Computed values

Li6NI2F [Pmmn] by r²SCAN => me* along c 0.34 m₀, electron effective mass along [100] 0.37 m₀, electron effective mass along b 0.50 m₀
Ba2MgBiSb [Cmc21] by r2SCAN+rVV10 => electron effective mass along [100] 0.18 m₀, me* along c 0.67 m₀, electron effective mass along b 0.91 m₀
Ca3USc2P6 [C2/m] by r²SCAN => electron effective mass along b 4.9 m₀, me* at 4° from c 6.7 m₀, electron mass in a direction 4° away from the perpendicular to the b–c plane 7.2 m₀
Ba4Ti2IrO10 [Cmce] by r²SCAN => me* along c 12 m₀, electron effective mass along b 37 m₀
Hg3HfSe2Cl6 [P-3m1] by r2SCAN+rVV10 => electron eff. mass (ab plane) 0.79 m₀, me* along c 1.8 m₀
KThBr5 [Cmcm] by r2SCAN+rVV10 => me* along c 12 m₀
CsYCdS3 [Cmcm] by r2SCAN+rVV10 => electron effective mass along [100] 0.34 m₀, electron effective mass along b 1.6 m₀, me* along c 1.8 m₀
AgS2O7 [P-1] by r²SCAN => electron mass 13° off the [1−1−1] direction 1.4 m₀, electron mass 18° off the [1−11] direction 3.7 m₀, electron mass 14° off the [110] direction 30 m₀
KHC5O4S2 [P21/c] by r2SCAN+rVV10 => electron effective mass along b 1.4 m₀, electron effective mass along [100] 19 m₀
alluaudite-type KCu4(AsO4)3 by r²SCAN => electron mass in a direction 8° away from the perpendicular to the b–c plane 4.5 m₀
C14H20N2NiO8S2 [P-1] by r2SCAN+rVV10 => electron mass 12° off the a-axis 2.4 m₀, effective mass of electrons (28° from the normal to the a–c plane) 4.4 m₀, electron mass 7° off the [01−1] direction 8.7 m₀
C15H10CsNO4 [P21] by r2SCAN+rVV10 => electron effective mass along b 8.2 m₀, electron effective mass along [100] 40 m₀
Bi4Po2O9Br2 [P4mm] by r2SCAN+rVV10 => electron eff. mass (ab plane) 0.27 m₀, me* along c 0.22 m₀
Ba2HoCu3O6 [P4/mmm] by r²SCAN => electron eff. mass (ab plane) 0.67 m₀, me* along c 25 m₀
Ag2GaCrO4 [P-3m1] by r2SCAN+U => electron eff. mass (ab plane) 0.67 m₀, me* along c 0.41 m₀
Na2Cu3O4 [C2/m] by r²SCAN => electron effective mass along b 1.9 m₀, me* at 3° from c 2.2 m₀, electron mass in a direction 3° away from the perpendicular to the b–c plane 10 m₀
VOF2 [P2] by r2SCAN+U => electron effective mass along [100] 2.1 m₀, electron effective mass along b 2.3 m₀
BaDy2Te4 [Pnma] by r2SCAN+rVV10 => electron effective mass along b 0.23 m₀, me* along c 0.60 m₀, electron effective mass along [100] 1.0 m₀
MgMn2O4 [I41/amd] by r2SCAN+U => electron eff. mass (ab plane) 0.91 m₀, me* along c 5.1 m₀
Li2CuIBr2 [Cmc21] by r2SCAN+rVV10 => me* along c 0.32 m₀, electron effective mass along b 0.35 m₀, electron effective mass along [100] 0.35 m₀
YAgO2 [R-3m] by r²SCAN => electron eff. mass (ab plane) 0.98 m₀, me* along c 0.39 m₀
Sr10N5Br4Cl [R-3m] by r²SCAN => electron eff. mass (ab plane) 0.56 m₀, me* along c 0.90 m₀
C8H6Br2HgN4 [P21/c] by r2SCAN+rVV10 => electron effective mass along b 1.6 m₀, electron effective mass along [101] 4.5 m₀
LiAgS4O14 [P-1] by r²SCAN => electron mass 4° off the [101] direction 3.1 m₀, effective mass of electrons (4° from the normal to the a–c plane) 47 m₀